Formula & System & Functional & Remark & Result \\
\hline
amorphous SiO2 with 4.1 OH per nm² & reaction O-H* + HBpin → O-B(pin)* + H2 (HBpin = pinacolborane), 1.45 nm² cell & r2SCAN+rVV10 & this method missed its lab check on barriers; one patch of a glass that a learned potential made; the slab has a lower form & activation energy from the adsorbed state 1.24 eV; transition-state energy referenced to the reactants at infinite separation 0.23 eV \\
2×1-reconstructed clean Si(001) & reaction GeH3CH3(g) → GeH2CH3* + H* (dissociative adsorption) at the two atoms of one dimer (bare Si and bare Si), surface supercell of 2.36 nm² & rev-vdW-DF2//r2SCAN+rVV10 & r2SCAN+rVV10 missed its lab check on barriers & activation barrier relative to the adsorbed state 0.34 eV; apparent barrier referenced to separated reactants -0.24 eV; reverse activation barrier E$_{a}$(rev) 2.03 eV \\
Si$_{0.5}$Ge$_{0.5}$(100)-(2×1) with one H per dimer atom & etch step (*Si)2GeF2 + HF(g) + H2O(g) → (*Si)GeF3 + *SiH + H2O(g) (HF breaking the Ge-Si back bond, with H2O as the proton's relay; once the site has reacted with 1 HF), one Ge at the site coordinated before the step to F at 1.74 and 1.76 Å and Si at 2.39 and 2.39 Å, 1.22 nm² simulation cell & rev-vdW-DF2//r2SCAN+rVV10 & r2SCAN+rVV10 missed its lab check on barriers; a lower path may exist; one random arrangement of the alloy & activation barrier relative to the adsorbed state 1.79 eV; energy of the TS referenced to the separated reactants 0.88 eV; E$_{TS}$ − E$_{products}$(ads) 1.15 eV \\
a-Si$_{3}$N$_{4}$ with an areal density of 4.3 per nm² for NH$_{2}$ and 4.3 per nm² for NH & reaction Si(OH)(OtBu)3 → C12H27O4Si* + H* (by O-H scission, opening one of the surface's Si-N bonds; Si(OH)(OtBu)3 = tris(tert-butoxy)(hydroxy)silane), supercell area of 1.16 nm² & HSE06-D3(BJ)//r2SCAN+rVV10 & r2SCAN+rVV10 missed its lab check on barriers; a lower path may exist; crowded by its periodic images; its edge-sharing tetrahedra may be unusually reactive; one patch of a glass that a learned potential made; the slab has a lower form & activation energy from the adsorbed state 0.98 eV; transition-state energy referenced to the reactants at infinite separation -0.60 eV \\
hydrogen-terminated germanium (110) with one Ge-H bond per top-layer atom & etch step (*Ge)(*GeH)2GeH + H2O(g) → (*Ge)(*GeH)2Ge(OH) + H2(g) (H2O replacing H), in-plane cell area of 1.36 nm² & RPBE//r2SCAN+rVV10 & r2SCAN+rVV10 missed its lab check on barriers & activation barrier relative to the adsorbed reactants 1.89 eV; ΔE‡ measured from the separated reactants 1.95 eV; transition-state energy relative to the adsorbed products 1.82 eV; overall reaction barrier, taken as the greatest climb from any state to a later one on the energy profile including desorption 1.95 eV \\